Simulation summary

| Formula | System | Functional | Remark | Mixing enthalpy ΔH_mix with respect to GaSe and GaS in the same 2D structure [meV per atom] |
|---|---|---|---|---|
| Ga3SSe2 | free-standing 2D crystal | MACE-MPA-0 (machine-learned potential) | doubtful: the cell and its end members may not have kept one structure | 6.227 |
| Ga2SSe | free-standing 2D crystal | DFT-HSE06 | doubtful: it includes the strain energy of another functional's geometry | 3.281 |
| Ga4S3Se | free-standing 2D crystal | SevenNet-l3i5+D3(BJ) (machine-learned potential) | - | 3.255 |
| Ga6S5Se | free-standing 2D crystal | PET-OMat-S (machine-learned potential) | - | 2.498 |